Simulation summary

According to HSE06 ΔSCF on r²SCAN+rVV10 geometries, an N atom (in C6H18N3Zr; bonded to 2 C and Zr; accepting an H bond from N; one of 3 alike) of the adsorbed product of the step N-H* + Zr(NMe2)4 → N-Zr(NMe2)3* + HNMe2 on NH₂/NH-terminated β-Si₃N₄(0001) with 6.0 NH₂ nm⁻² and 6.0 NH nm⁻² (θ = 0.67 nm⁻²) (remark: its lab check passed, but had no case like this; the product may have lower forms) has a core-level N 1s binding energy (from the vacuum level of the adsorbate-free surface, calibrated to one measured line) of 401.24 eV and a core-level N 1s binding-energy shift (relative to the substrate's own line) of 0.80 eV.